Computed values

loss of one H atom from adsorbed BH₃ to the Ru(10-11) surface, leaving BH₂* and H* by optB88-vdW//rev-vdW-DF2 (remark: the same calculation in rev-vdW-DF2 missed its lab check) => transition-state energy relative to the adsorbed reactant 0.24 eV, apparent activation barrier, referenced to the gas-phase reactant -2.55 eV
breakdown of CH₃C(C)(CH₃)NH₂ already adsorbed on molybdenum (110) into CH₃C(C)CH₃* and NH₂* by rev-vdW-DF2 (remark: this method missed its lab check) => transition-state energy relative to the adsorbed reactant 0.64 eV